Simulation summary

r²SCAN run on Sr4Se3 (R-3m, No. 166) finished: incompressibility = 34 GPa
r²SCAN run on V6MnGa (P4/mmm, No. 123) finished: incompressibility = 140 GPa
r²SCAN run on LaPdCd (P-62m, No. 189) finished: incompressibility = 76 GPa
r²SCAN run on BaLaCuSe3 (Pnma, No. 62) finished: incompressibility = 43 GPa